DFT results

With DFT-r2SCAN, we obtain for Ga<sub>2</sub>In<sub>5</sub>Sn (P-1) a reflectance at a wavelength of 450 nm of 87 %, a reflectance at a wavelength of 550 nm of 86 %, a reflectance at a wavelength of 633 nm of 84 % and a reflectance at a wavelength of 650 nm of 84 %.

With DFT-r2SCAN, we obtain for Cr<sub>2</sub>Ir<sub>3</sub>Mg (P4/mmm) a ⟨V<sub>Bader</sub>⟩(Mg) of 5.1 Å³, a ⟨V<sub>Bader</sub>⟩(Cr) of 9.3 Å³ and a ⟨V<sub>Bader</sub>⟩(Ir) of 20.3 Å³.